Simulation summary

r2SCAN predicts that orthorhombic BaSn (No. 63) has a G-modulus of 18 GPa and a Young's modulus of 45 GPa.
r2SCAN predicts that the (010) surface of CsCuCoF6 (C2/c) (remark: may be polar) has a surface energy of 0.53 J m⁻².
r2SCAN predicts that CuGePSe (Pca21) has a theoretical density of 5.04 g/cm3, an energy relative to competing phases of 4 meV atom⁻¹ and a cohesive energy of 3.64 eV atom⁻¹.
r2SCAN predicts that the (321) surface of Zr4Co4Si7 (I4/mmm) (no spin) has an E_vac − E_F of 4.25 eV.
r2SCAN gives a (203)-oriented surface of tetragonal AlTi₂Zn (No. 123) an E_vac − E_F of 4.23 eV.
derived from the RPA on formation and cohesion (on r²SCAN's orbitals) predicts that Ca2As (I4/mmm) has a RPA formation energy of the compound per Ca atom of -1.56 eV.
r²SCAN+U gives a (100)-oriented surface of tetragonal Ba₃FeO₇Sb (No. 107) an ionization energy of 4.07 eV.
r2SCAN gives orthorhombic Sc₅Si₂Te₂ (No. 64) a ΔH_f of -1.06 eV atom⁻¹.